DFT results

| Compound | System | Method | Remark | Result |
|---|---|---|---|---|
| rutile (TiO$_{2}$) | Mg$_{\mathrm{Ti}}$-H$_{\mathrm{i}}$ associate, charge -1, C1 symmetry | PBEsol at r2SCAN's lattice | the perfect host has unstable modes in r2SCAN | length of the defect's H-O bond 0.993 Å; H...O separation between the hydrogen of the defect and the closest acceptor it points towards 2.029 Å |
| alpha-SnO | H$_{\mathrm{i}}$ center, charge +1, C1 but nearly Cs symmetry | HSE06 at r2SCAN's lattice | the structure may be metastable in r2SCAN | length of the defect's H-O bond 0.980 Å |